First-principles data

Compound; Space group; Case; Method; Remark; Workfunction [eV]; measured
orthorhombic Pd₂Sn(010); -; 8.7 Å thin film; GGA-PBEsol; -; 4.71; -
orthorhombic ScTiN(100); Pnma; 10.6 Å thin film; MS-PBEl; doubtful: the cells may differ in a second way, such as a distortion that only some of them made, so their differences needn't come from the stated change; 3.21; -
monoclinic HfVS₂Se₂; C2/m; two-dimensional structure, 1L; HSE06+D3(BJ); doubtful; 6.11; -
monoclinic Ta₆Nb₅(001); C2/m; 18.5 Å thin film; r²SCAN; -; 3.85; -
tetragonal MgMnGe(100); P4/nmm; 3.8 Å thin film; LDA; -; 4.02; -
tetragonal RhPdAs(100); P4/nmm; 3.9 Å thin film; r²SCAN+D3(BJ)-ATM; -; 4.72; -
orthorhombic Ti₆Ir₅(010); Cmmm; 12.7 Å thin film; HSE; -; 4.37; -
orthorhombic WPd₃(100); Pmmn; 4.5 Å thin film; GGA-PBEsol; -; 5.20; -
rhombohedral Fe₅Co₂(0001); R3̄m; 11.3 Å thin film; GGA-PBEsol; -; 4.01; -
monoclinic Ir₂Co(001); C2/m; 12.0 Å thin film; LDA; -; 5.19; -
hcp Sn; P63/mmc; (11-20) surface, 8.4 Å film; rVV10; -; 4.18; Sn (I41/amd): work function = 4.39 eV (approximate, photoelectric threshold)
orthorhombic GdSi(010); Pnma; 3.8 Å thin film; r²SCAN; -; 3.06; -
VW; -; (001) slab, approximately 9 Å thick, {110} in cubic notation, with titanium replacing the outermost vanadium; GGA-PBEsol; -; 4.86; -
Zn₂InAl₂; -; (100) slab, around 10 Å in thickness, indices relative to the ordered structure's axes; AM05; -; 4.14; -
tetragonal Pd₇GaAs₂(100); I4/mmm; 7.9 Å thin film; HSE; -; 4.60; -
hexagonal Sc₃Pt₂Ag₃(101̄0); P6̄2m; 18.8 Å thin film; r²SCAN; -; 3.67; -